According to harmonic transition-state theory on RPBE//rev-vdW-DF2, the reaction HI* → H* + I* on Ru(0001) precovered with 2.9 tmm per nm² (1.02 nm² cell, tmm: trimethylenemethane) (remark: any barrier to entering the layer is left out) has a log10 γ (reaction probability per gas-phase collision with the surface, no blocking by the layer, 300 °C) of -13.4. According to harmonic transition-state theory on optB88-vdW//rev-vdW-DF2, the reaction N2H4* → 2 NH2* on Ir(111) precovered with 2.5 Me-amd per nm² (1.61 nm² cell, Me-amd: N,N'-dimethylacetamidinate) (remark: the same calculation in rev-vdW-DF2 missed its lab check on clean surfaces' barriers; any barrier to entering the layer is left out) has a log10 γ (reaction probability per gas-phase collision with the surface, no blocking by the layer, 300 °C) of 0.0. At the harmonic transition-state theory on rev-vdW-DF2 level, bond cleavage in CH3OH* yielding CH2OH* and H* on the (110) facet of Mo after preadsorption of 2.3 C5H4Et per nm² (supercell area of 1.75 nm²) (remark: this method missed its lab check on clean surfaces' barriers; any barrier to entering the layer is left out) shows a log10 γ (reaction probability per gas-phase collision with the surface, no blocking by the layer, 300 °C) of -5.6.